Calculated properties

We ran r2SCAN+rVV10 with HSE06 band edges on a Zn interstitial in Zn$_{2}$HgTe$_{3}$ (Cc) (under the most favorable growth conditions for the defect) (remark: further charges may be stable) and found that its formation energy with Fermi level at valence band top (charge +1) is 1.42 eV and its formation energy with Fermi level at valence band top (charge 0) is 2.07 eV.
We ran r2SCAN+rVV10 on PaDyBa$_{2}$S$_{6}$ (P2$_{1}$/c) (remark: 4f levels left out) and found that its formation energy with spin-orbit coupling is -2.324 eV/atom.
We ran r2SCAN with HSE06 band edges on a Pt-on-Pd antisite defect in PtPd$_{2}$MgO$_{6}$ (Cmmm) (μ$_{i}$ fixed by the host's decomposition phases) (remark: further charges may be stable) and found that its formation energy with Fermi level in mid gap is 0.06 eV.
When IrRuMnTi (F$\bar{4}$3m) is calculated with r2SCAN + spin-orbit coupling, the magnetic anisotropy constant is -0.77 MJ/m³ and the magnetic anisotropy energy is -0.28 meV per magnetic atom.
We ran r2SCAN with HSE06 band edges on Ni incorporated on the Li sublattice in GaLiK$_{2}$F$_{6}$ (Fm$\bar{3}$m) (remark: further charges may be stable) and found that its transition level above valence band (+3/+2) is 1.00 eV and its transition level above valence band (+2/+1) is 1.58 eV.
We ran r²SCAN on Ca2PtSn (P21/m) and found that its field gradient Vzz (Pt) is -41.8 ×10²¹ V/m² and its field gradient's asymmetry (Pt) is 0.17.
We ran DD-RSH-CAM on In incorporated on the Sn sublattice in orthorhombic SnSe (Pnma) and found that its transition level above valence band (+1/0) is 0.29 eV, its transition level below conduction band (+1/0) is 0.68 eV, its transition level above valence band (0/-1) is 0.30 eV and its transition level below conduction band (0/-1) is 0.66 eV.
When the 197Au Mössbauer spectrum of NaAu2Sb2 (C2/m) is calculated with r2SCAN+rVV10, the quadrupole splitting (Au) is 2.90 mm/s, the field gradient Vzz (Au) is 25.0 ×10²¹ V/m² and the field gradient's asymmetry (Au) is 0.76.
We ran r2SCAN + spin-orbit coupling on hole carriers in 6H-TiBaO$_{3}$ and found that its highest power factor over relaxation time (900 K) is 31 ×10¹⁰ W/(m K² s).
When In$_{3}$Ir$_{2}$ZrHf$_{2}$ (Amm2) is calculated with r²SCAN, the field gradient Vzz (Ir) is 23.5 ×10²¹ V/m², the field gradient's asymmetry (Ir) is 0.06, the quadrupole coupling size (Ir) is 464 MHz and the highest NQR line (Ir) is 232 MHz.
When iridium-193 Mössbauer spectra of Zn$_{8}$Ir$_{4}$Sr (I4/mmm) is calculated with r²SCAN, the quadrupole splitting (Ir) is -5.02 mm/s, the field gradient Vzz (Ir) is -32.3 ×10²¹ V/m² and the field gradient's asymmetry (Ir) is 0.21.
When La incorporated on the Ca sublattice in Al$_{2}$Ca$_{3}$O$_{6}$ (I4/mmm) (lattice site 4e (0, 0, 0.18), growth environment where the defect forms most readily) is calculated with r2SCAN with HSE06 band edges, the formation energy with Fermi level in mid gap is -0.53 eV.
We ran r²SCAN on AuGaSi (C2/m) and found that its field gradient Vzz (Au) is 20.6 ×10²¹ V/m², its field gradient's asymmetry (Au) is 0.84, its quadrupole coupling size (Au) is 273 MHz and its highest NQR line (Au) is 152 MHz.
When gold-197 Mössbauer spectra of Au$_{2}$PdLa$_{6}$C (P2$_{1}$/c) is calculated with r²SCAN, the quadrupole splitting (Au) is 1.91 mm/s, the field gradient Vzz (Au) is 15.8 ×10²¹ V/m² and the field gradient's asymmetry (Au) is 0.94.
We ran r2SCAN with HSE06 band edges on Fe incorporated on the Ti sublattice in Ti$_{3}$Ba$_{4}$O$_{10}$ (Fmm2) (8c site (0, 0.14, 0.49), most favorable growth conditions for this defect) and found that its formation energy with Fermi level in mid gap is 0.20 eV.
We ran r2SCAN+rVV10 on BaSrNiIr (R3m) and found that its plasma frequency is 1.77 eV, its rms Fermi velocity is 2.13 ×10⁵ m/s, its resistivity times mean free path is 39.1 ×10⁻¹⁶ Ω m², its lowest plasma frequency is 1.37 eV, its highest plasma frequency is 1.94 eV and its resistivity times mean free path along best axis is 30.8 ×10⁻¹⁶ Ω m².
We ran r2SCAN+rVV10 on gold-197 Mössbauer spectra of AuYTe$_{2}$ (Ima2) and found that its quadrupole splitting (Au) is 2.43 mm/s, its field gradient Vzz (Au) is 20.4 ×10²¹ V/m² and its field gradient's asymmetry (Au) is 0.89.
When the In$_{0.125}$Ga$_{0.875}$P$_{0.375}$Sb$_{0.625}$/AlAs$_{0.5625}$Sb$_{0.4375}$ heterojunction on a (001) InP substrate is calculated with HSE06 + spin-orbit coupling, the electron barrier from the first layer into the second is 0.162 eV and the calculated first layer's gap is 0.909 eV.
We ran r²SCAN on Mg$_{9}$Y$_{2}$Ba (R$\bar{3}$m) (remark: metallic, and in good metals electrons carry most of the heat) and found that its bulk over shear modulus is 1.55, its longitudinal sound speed is 4.99 km/s, its transverse sound speed is 2.94 km/s, its mean sound speed is 3.26 km/s, its Debye temperature is 321 K and its minimum lattice thermal conductivity is 0.66 W/(m K).
When IrTi$_{6}$Ge$_{2}$ (P$\bar{6}$2m) is calculated with r²SCAN, the field gradient Vzz (Ir) is 47.9 ×10²¹ V/m², the field gradient's asymmetry (Ir) is 0.00, the quadrupole coupling size (Ir) is 945 MHz and the highest NQR line (Ir) is 472 MHz.
We ran r2SCAN + spin-orbit coupling on Tl2ReI2Br4 (C2/m) and found that its orbital moments (spins along [0.36 0.01 1], Re) is -0.007 μB and its orbital moments (spins along [1 −0.07 0.45], Re) is -0.007 μB.
When dimolybdenum nitride (101) [I4$_{1}$/amd] grown on lanthanum lutetium oxide (111) [Pnma] is calculated with r2SCAN+rVV10, the interface dipole is 1.75 eV.
When an In monovacancy in stannite-type InZn$_{2}$CuSe$_{4}$ is calculated with HSE06, the transition level above valence band (0/-1) is 0.56 eV and the transition level below conduction band (0/-1) is 0.87 eV.
When MnNbB$_{3}$ (Cmcm) is calculated with r2SCAN + spin-orbit coupling, the orbital moments (spins along c, Mn) is 0.019 μB and the orbital moments (spins along a, Mn) is 0.022 μB.